{"formula": "tetragonal Hf₈FeCoZn₂", "sg": "I4/mmm", "xc": "GAM", "remark": "doubtful: the cells may be in different spin or electronic states, so their differences needn't come from the stated change", "ΔH_mix relative to Hf₄FeZn (P4/mmm) and Hf₄CoZn (P4/mmm) [meV/atom]": -6.532}